RPBE//r2SCAN+rVV10 predicts that an inhibitor layer of 2,2,6,6-tetramethyl-3,5-heptanedione (enol) (bound by Hthd → C11H19O2* + ½ H2) on bare copper(111) (1.48 nm² supercell) (remark: r2SCAN+rVV10 missed its lab check on layers' densities and losses) has a differential adsorption reaction energy per molecule, 0 → 0.7 molecules/nm² (negative = exothermic) of 1.52 eV, a differential adsorption reaction energy per molecule, 0.7 → 1.3 molecules/nm² (negative = exothermic) of 1.78 eV and a differential adsorption reaction energy per molecule, 1.3 → 2 molecules/nm² (negative = exothermic) of 4.74 eV.